First-principles data

the study of a defect (r2SCAN, against HSE06's band edges) gives a rhodium atom occupying a titanium lattice site (Rh_Ti) in Ca3 O7 Ti2 (Cmc2₁, orthorhombic) an energy of formation of the defect with the Fermi energy at the gap centre, in the growth limit that favours it of 0.18 eV.
r2SCAN predicts that beta-strontium dibromide (Fm3̄m, cubic) has a heat of formation of -2.4 eV per atom. In the lab, SrBr2 (P4/n) shows a formation enthalpy of -171 kcal/mol (298 K).
r2SCAN predicts that Ca2 Mg1 O3 (P3̄m1, trigonal) has a heat of formation of -3.1 eV per atom.
r2SCAN+rVV10 predicts that vanadium monoarsenide (P6₃/mmc, hexagonal) has a max. atomic moment of 1.53 μ_B, a magnetization of 0.00 T, an abs((N_↑ − N_↓)/(N_↑ + N_↓)) at EF of 0.00 % and a lowest energy among non-FM spin configurations, referenced to FM of -94.4 meV per magnetic atom.
HSE06 gives the neutral oxygen vacancy (V_O) in Be1 O4 Zn3 (I4̄2m, tetragonal) (oxygen chemical potential at its upper limit) a formation energy E_f of 4.1 eV.
HSEsol predicts that Cs12Hg11SnSb12Se36 (Cm) has a bandgap calculated with spin–orbit coupling (SOC) of 1.36 eV, a density of 5.90 g cm⁻³ and a formation energy ΔEcp relative to the most competing phases of 44 meV/atom.
RPBE predicts that a (100)-oriented surface of bunsenite (nickel monoxide) has an O adsorption energy (RPBE) of 1.18 eV, a Cl adsorption energy (RPBE) of -0.67 eV and an oxygen adsorption energy minus chlorine adsorption energy calculated with the RPBE functional of 1.85 eV.
r2SCAN+rVV10 predicts that RbK3(SeO3)2 (P-3) has a bulk modulus B of 30 GPa.